Computed values

Y2ScGaN4 (Pmmm) by PBEsol -> aggregate shear-wave velocity V_S 4.363 km s⁻¹, elastic Debye temperature θ_D 619.4 K
Ba2PbSrO4 (P4/mmm) by PBEsol -> aggregate shear-wave velocity V_S 2.474 km s⁻¹, elastic Debye temperature θ_D 308.4 K
Pd2FeAu (P4/mmm) by HSE06 (remark: doubtful: it relaxed to a cell whose proportions differ from the given one's by over 8%) -> aggregate shear-wave velocity V_S 1.835 km s⁻¹, elastic Debye temperature θ_D 248.6 K
Ta2Co3Ru3 (Fmmm) by optPBE-vdW -> aggregate shear-wave velocity V_S 3.053 km s⁻¹, elastic Debye temperature θ_D 425.4 K
Cs2Li2MgZnS4 (C222) by PET-OMAD-S (machine-learned potential) -> aggregate shear-wave velocity V_S 2.376 km s⁻¹, elastic Debye temperature θ_D 273.9 K
Fe6Ga3Al2V (Immm) by MACE-MPA-0 (machine-learned potential) -> aggregate shear-wave velocity V_S 3.221 km s⁻¹, elastic Debye temperature θ_D 466.2 K
IrRu3 (P63/mmc) by r²SCAN -> aggregate shear-wave velocity V_S 3.708 km s⁻¹, elastic Debye temperature θ_D 512.3 K
Ca6CuAu2Bi3 (Immm) by PET-OMat-S (machine-learned potential) -> aggregate shear-wave velocity V_S 1.783 km s⁻¹, elastic Debye temperature θ_D 195.3 K
TiSiO4 (Cmmm) by LDA -> aggregate shear-wave velocity V_S 5.970 km s⁻¹, elastic Debye temperature θ_D 952.8 K
MgGa2SeS2Te (P1) by PET-OMat-S (machine-learned potential) -> aggregate shear-wave velocity V_S 2.206 km s⁻¹, elastic Debye temperature θ_D 245.5 K
Co4Al3Si (P4/mmm) by r²SCAN -> aggregate shear-wave velocity V_S 4.329 km s⁻¹, elastic Debye temperature θ_D 641.6 K
La3YO4F4 (I4mm) by SevenNet-l3i5+D3(BJ) (machine-learned potential) -> aggregate shear-wave velocity V_S 2.742 km s⁻¹, elastic Debye temperature θ_D 367.5 K
SrCa3Te3S (Amm2) by PET-MAD-S 1.6 (machine-learned potential) -> aggregate shear-wave velocity V_S 2.555 km s⁻¹, elastic Debye temperature θ_D 267.8 K
CsKAg2O4 (C2) by PBEsol -> aggregate shear-wave velocity V_S 1.514 km s⁻¹, elastic Debye temperature θ_D 179.0 K
Sc3Al2N5 (C2/m) by PBEsol -> aggregate shear-wave velocity V_S 6.109 km s⁻¹, elastic Debye temperature θ_D 930.9 K
BaSrZn2O4 (Pmn21) by rigid-ion Morse (force field) -> aggregate shear-wave velocity V_S 2.567 km s⁻¹, elastic Debye temperature θ_D 348.8 K
Hf3TiGa4Sb4 (I4mm) by PET-OMat-S (machine-learned potential) -> aggregate shear-wave velocity V_S 1.991 km s⁻¹, elastic Debye temperature θ_D 239.9 K
K5AuBr4 (C2/m) by PBEsol -> aggregate shear-wave velocity V_S 1.503 km s⁻¹, elastic Debye temperature θ_D 151.8 K
Mn3AuN (P-4m2) by PBEsol -> aggregate shear-wave velocity V_S 2.775 km s⁻¹, elastic Debye temperature θ_D 405.1 K
SrCdCu4O6 (Pmm2) by PBEsol -> aggregate shear-wave velocity V_S 2.150 km s⁻¹, elastic Debye temperature θ_D 310.4 K
La2Co8AlGa (Immm) by SevenNet-l3i5 (machine-learned potential) (remark: doubtful: it relaxed to a cell whose proportions differ from the given one's by over 8%) -> aggregate shear-wave velocity V_S 2.231 km s⁻¹, elastic Debye temperature θ_D 303.4 K
Hg6S2Te3Se (P1) by PET-MAD-S 1.6 (machine-learned potential) -> aggregate shear-wave velocity V_S 1.327 km s⁻¹, elastic Debye temperature θ_D 141.3 K
ScAsO4 (Cmmm) by PBEsol -> aggregate shear-wave velocity V_S 4.702 km s⁻¹, elastic Debye temperature θ_D 710.0 K
BaHOAt (C2/m) by HSE03 -> aggregate shear-wave velocity V_S 0.978 km s⁻¹, elastic Debye temperature θ_D 106.3 K